Computed values

Calculations on gaseous Bi(NH2)⁺ (doublet, cation of: amidobismuth) with ωB97X-D3(BJ) yield an E_ZPE of 0.668 eV. Calculations on the complex formed by a chlorine-for-oxygen substitution and the hydrogen interstitial in monoclinic ZrO2 [P21/c] (charge +2, on the O site with 3 Zr at 2.05 to 2.16 Å, atom: Cl with 5 Zr at 2.44 to 3.29 Å and 9 O at 2.64 to 3.08 Å, part of the defect) with PBEsol ΔSCF on r2SCAN geometries (remark: such values missed their lab check, which had only other elements) yield a Cl 2p core-level shift with respect to Cl_O in the +1 charge state of 0.25 eV. With HSE06 on r2SCAN geometries, we obtain for a Ga atom (bonded to 5 O; 3.71 Å from the defect) at interstitial H (charge -1; as H on metal; nearest metals Ga at 1.7 Å, Ga at 1.8 Å, In at 2.7 Å, Zn at 3.0 Å and Ga at 3.3 Å) in a-InGaZnO (In:Ga:Zn = 2:1:2) (remark: such values missed their lab check; a learned potential made the glass; usually not the lowest form at this charge) a ⁷¹Ga quadrupole coupling C_Q (eQV_zz/h) of -17.6 MHz. Calculations on CH3NH2* dissociation into CH3* and NH2* on the Al/Co-terminated CoAl(110) surface with rev-vdW-DF2 (remark: this method missed its lab check) yield an activation energy from the adsorbed reactant of 2.01 eV and a transition-state level on the energy profile, with the gas-phase reactant as zero of 0.90 eV. Calculations on a germanium-for-nitrogen substitution in β-Si3N4 (charge +1, on the N site with 3 Si at 1.73 Å, atom: Ge with 1 N at 2.16 Å and 3 Si at 2.19 Å, part of the defect) with HSE06 ΔSCF on r2SCAN geometries (remark: such values missed their lab check) yield a Ge 2p core-level shift with respect to Ge_Si in the 0 charge state of -1.63 eV. Calculations on the ligand transfer F* + TiCl4 → Cl* + TiFCl3, which hands Cl to a top Ti atom (originally bonded to 4 O and 2 F) on (101) facet of anatase TiO2, fluorinated with 10.3 F per nm² (1.16 nm² surface cell) with r2SCAN+rVV10 yield a Bader charge of the reacting F atom at the transition state of -0.69 e and a Bader charge of the reacting Cl atom at the transition state of -0.52 e. With DD-PBE0, we obtain for interstitial H in non-crystalline In-Ga oxide of metal ratio In:Ga = 1:5 (sample #5 (180 atoms), Fermi level at the CBM, relative to ½H2) (remark: a learned potential made the glass; not checked against measurements) a formation energy at the most stable site in charge state +1 of -0.09 eV and an E_form at the most stable site (q = -1, hydride only for q = -1) of -0.15 eV. Calculations on CsCl-type ScPd with r2SCAN + Boltzmann transport with electron-phonon scattering (remark: this method missed its lab check on Hall coefficients for a constant mean free path) yield a 295 K ordinary Hall coeff. (low field, − for electrons, + for holes) of -0.225 ×10⁻¹⁰ m³/C and a 295 K carrier Hall mobility (phonon scattering only) of 2.2 cm²/(V s). With r2SCAN + transition-state theory with a kT/h prefactor, we obtain for a Ga dangling bond (backed by three N) near the interface of Si3N4 on the polar faces of GaN (0.6 Å into the GaN from interface 1, the Ga face, (0001), of GaN against Si3N4, total charge 0, reaction: Ga-H + H′2 → Ga-H′ + HH′) (remark: one path at one site in one model; the H2 is bound to the site; not checked against measurements) a log10(kf/s⁻¹) with zero-point energy correction at 125 °C of 3.5 and a log10(kf/s⁻¹) with zero-point energy correction at 400 °C of 7.6. With ωB97M-V//ωB97X-D3(BJ), we obtain for the gas-phase dissociative electron attachment e⁻ + VOBr3 → VOBr2⁻ + Br (remark: not checked against measurements; unsure, as CCSD(T) disagrees) a thermochemical threshold Eth(0 K) of -0.85 eV. With ωB97M-V//ωB97X-D3(BJ), we obtain for the gas-phase dissociative ionization e⁻ + ScCl3(OMe2) → ScCl2(OMe2)⁺ + Cl + 2 e⁻ (remark: not checked against measurements) a thermochemical threshold Eth(0 K) of 11.22 eV. Calculations on HfRhGe [Pnma] (r²SCAN meta-GGA geometry, axes labelled c, a, b from longest to shortest) with DFT (PBEsol) yield a ρλ along the a axis at constant λ of 22.2 ×10⁻¹⁶ Ω m², a ρλ along the b axis at constant λ of 15.6 ×10⁻¹⁶ Ω m², a resistivity–mean free path product for transport along c, constant-λ approximation of 13.7 ×10⁻¹⁶ Ω m² and a ρλ product (constant mean free path, from the direction-averaged conductivity) of 16.5 ×10⁻¹⁶ Ω m². With hybrid DFT (HSE06), we obtain for a hydrogen-for-selenium substitution in 2H-WSe2 (μi = μi(pure element) for every species) (remark: not checked against measurements) a defect formation energy with EF halfway between the VBM and CBM of 2.72 eV, a ground-state defect charge for EF − EV = Eg/2 of 0.00 e, a formation energy at the VBM for charge state +1 of 2.33 eV, a formation energy at the VBM for charge state 0 of 2.72 eV and a formation energy at the VBM for charge state -1 of 3.76 eV. With LAK with a full core hole on r2SCAN geometries, we obtain for an O atom (of a hydroxyl; neighbours Ga at 1.89 Å (which has 5 O), In at 2.08 Å (5 O); H at 1.013 Å; 1.01 Å from the defect) at interstitial H (charge +1; as a hydroxyl; nearest metals Ga at 2.5 Å, In at 2.6 Å, In at 2.7 Å, In at 2.9 Å and Ga at 2.9 Å) in amorphous InGaZnO4 (1 eV broadening, energy scale calibrated to ZnO's measured peak) (remark: such values missed their lab check; a learned potential made the glass; includes a lasting rearrangement of the glass) a leading-edge position of the O K-edge XAS at σ_abs = 0.25 Mb of 532.77 eV, a centre of gravity of the oxygen K-edge X-ray absorption spectrum over 528–548 eV of 539.87 eV, an O K-edge XANES peak energy (peak 1 of 3) of 535.5 eV, an O K-edge absorption peak energy (2nd of 3 peaks) of 540.0 eV and an O K-edge absorption peak energy (3rd of 3 peaks) of 545.6 eV. Calculations on the gas-phase dissociation of the loosely bound Pt(CO)4⁻ complex into Pt(CO)3⁻ and CO with ωB97M-V//ωB97X-D3(BJ) (remark: not checked against measurements) yield an E_diss at 0 K of 0.09 eV. With r2SCAN ΔSCF on r2SCAN+rVV10 geometries, we obtain for an F atom (in CF; bonded to C) of reacted CF2 (split into CF (on Al and O) and F (on Al)) on pristine α-Al2O3(0001) (adsorbate coverage of 0.73 per nm²) (remark: its lab check passed, but had no case like this; other products may be lower) a F 1s core-level binding energy (CLBE, from the surface's pre-adsorption vacuum level, aligned to one measured peak) of 692.67 eV. Calculations on the aqueous equilibrium [WO2(O2)(OH)]⁻ + H2O2 ⇌ [WO(O2)2(OH)(H2O)]⁻ (ligand, in any protonation state: peroxide) with LC-ωPBE-D3(BJ)/SMD//B3LYP-D4 with no outer waters (remark: not checked against measurements, and ωB97M-V/SMD's mean absolute error on binding constants is 8.1 log units) yield a log K at 25 °C of 4.1. Calculations on the reaction Ir(EtCp)(chd)(g) + 9/4 (CH3)3CNH2(g) → Ir(s) + 79/8 C2H4(g) + 9/4 HCN(g) (chd: 1,3-cyclohexadiene) with rev-vdW-DF2 (remark: this method missed its lab check, putting depositions too far uphill) yield an electronic energy of reaction of 10.43 eV, a reaction free energy at 200 °C with each gas at 1 bar of 2.36 eV, a reaction free energy at 300 °C with each gas at 1 bar of 0.87 eV and a reaction free energy at 400 °C with each gas at 1 bar of -0.60 eV. Calculations on a surface F atom (bonded to Al of the adsorbate; 1.0 Å below the adsorbate-free surface's top heavy atom) beside reacted AlMe3 (split into C2H6AlF (with F from the slab, on F) and CH3 (on Si)) on F–Si(100)(2×1) with one Si–F bond per dimer atom (adsorbate coverage of 0.85 per nm²) with PBEsol ΔSCF on r2SCAN+rVV10 geometries (remark: its lab check passed, but had no case like this; other products may be lower) yield a F 1s core-level binding energy (CLBE, from the surface's pre-adsorption vacuum level, aligned to one measured peak) of 690.58 eV. With PBE0-D3(BJ) on r2SCAN+rVV10 geometries, we obtain for the reaction Al-O + H2O → Al-OH + H-O of one molecule with one Al-O bond in amorphous MgAl2O4 (at one 1.84 Å bond picked for a low transition state, with the attacked Al bonded to 5 O, and the leaving O to 2 Al and 1 Mg at angles of 94° and 141° to the bond) (remark: a learned potential made the glass; leaves out any barrier to the bond's final parting) a calculated electronic gap of the cell at k = 0 in the transition state (TS) of 5.92 eV. Calculations on Ar migration by the interstitial mechanism in diamond-cubic Ge [Fd-3m] (path: the lowest for long-range travel, charge 0) with DFT (PBEsol) (remark: the same calculation in r2SCAN missed its lab check) yield a migration volume (positive if pressure raises the barrier) of 2.8 Å^3, a biaxial strain sensitivity of the activation energy for migration, (001) plane, tension positive of -14 meV/%, a lower limit over orientations of the slope of hopping barrier versus tensile strain, uniaxial loading along [110] of -69 meV/% and an upper limit over orientations of the slope of hopping barrier versus tensile strain, uniaxial loading along [110] of 56 meV/%. With transition-state theory on r2SCAN+rVV10, we obtain for the reaction TaCl5 → TaCl4* + Cl* at a full inhibitor layer of aniline (bound by aniline → C6H6N* + ½ H2; 2.0 per nm²) on clean tungsten (110) surface (at a gas pressure of 10 Pa, in a 1.48 nm² simulation cell) (remark: not checked against measurements; the inhibitors move aside, over an unknown barrier; with estimated vibrations) an activation energy of the reaction from the adsorbed state, from the local Arrhenius slope at 400 °C of 0.24 eV, a lg(A/s⁻¹) for the forward reaction of the adsorbed reactant, T = 400 °C of 13.2, a log10 of the surface reaction rate constant relative to the adsorbed state, k in s⁻¹, T = 400 °C of 11.4, a log10 of the backward rate constant (s⁻¹) at 400 °C of 1.6 and a log10 of the fraction of impinging molecules that react at 400 °C of 0.0. With DFT (PBEsol), we obtain for the bcc Mo(110) / 45.5 O atoms per nm² / hcp Ru(0001) junction (stack given from the bottom upwards, 14:15 matched surface cells, coherency strain up to 1.4%, azimuthal misorientation 11° between successive crystals' close-packed rows) (remark: the same calculation in r2SCAN missed its lab check; an idealized interface; the parted faces rebuild; a lower structure may exist) a lowest work of separation over all cuts of 0.90 J/m2. Calculations on C1 (fluorite) PtAl2(110) with one H* adsorbate per cell (slab cell with in-plane area A = 148 Å^2) with r2SCAN + Boltzmann transport (remark: this method missed its lab check on pure metals) yield a diffuse scattering fraction 1 - p (0 for specular scattering) of 0.488, a Δρ·d per surface, thick-film limit, averaged over current directions of 7.09 μΩ cm nm, a resistivity size-effect coefficient per surface, Δρ × t, thick-film limit, transport along [1-10] of 6.17 μΩ cm nm, a resistivity size-effect coefficient per surface, Δρ × t, thick-film limit, transport along [001] of 8.01 μΩ cm nm, a cross section for diffuse scattering per defect of 18.3 Å² and an increase in ρt over the clean surface, normalized to 1 defect per nm² of 2.66 μΩ cm nm.